TlAs (space group P2₁/m, #11); DFT-r2SCAN; total magnetic moment per atom: 0.00 μ_B/atom
HgScO2F (space group Pmmm); DFT-HSE06; heat of formation: -2.44 eV per atom